First-principles data

DFT-HSE06 run on monoclinic In2Ti2O7 [C2/m, no. 12], +1% equibiaxial strain in (001) finished: cell volume per atom = 14 Å3/atom
MACE-MPA-0 (machine-learned potential) run on Nb8Ti3AlMo4 [Pm-3m] finished: shear modulus (VRH average) = 27.17 GPa, E_VRH = 77.11 GPa, elastic stiffness constant C11 = 236.4 GPa, elastic stiffness constant C12 = 120.0 GPa, elastic stiffness constant C44 = 15.39 GPa, Hill-averaged Poisson ratio = 0.419
DFT-PBEsol run on rhombohedral MgZn6S6Se [R3m, no. 160], -2% equibiaxial strain in (0001) finished: cell volume per atom = 20 Å3/atom
mBJ run on orthorhombic MgGa2SiN4 [Pmm2, no. 25] finished: theoretical energy band gap = 2.7 eV
DFT-r2SCAN run on cubic Ag [Im-3m, no. 229], +3.6% strain applied along the [001] axis (remark: doubtful) finished: E_strained − E_unstrained = -4.497 meV atom⁻¹
DFT-r2SCAN run on rhombohedral Mg2Zn3Se3Te2 [R3m, no. 160], external pressure of 1 GPa finished: cell volume per atom = 26 Å3/atom
DFT-HSE06 run on trigonal Zr2Ni12Si7 [P-3, no. 147], -2.4% equibiaxial strain in (11-20) finished: electronic density of states near the Fermi level (within about 0.4 eV) = 0.323 states/eV per atom, E_strained − E_unstrained = 13.04 meV atom⁻¹, average of the two in-plane principal stresses (tension taken as positive) = -7.551 GPa
DFT (LDA) run on rhombohedral Sc2CF2 [R-3m, no. 166], [11-20], [0001] shear strain component = +0.75% (remark: doubtful: the result may have an error that comes from the set-up or the analysis) finished: me* = 0.61 m_e